Simulation summary

The point defect Va_Sb^0 (site 3 of 4) in orthorhombic In3Al2AsSb4 (#44) (simulation box of 30 atoms) was studied in PBEsol (remark: doubtful), where its net spin moment of the cell equals 0.394 μB and its largest spin moment on one atom equals 0.044 μB.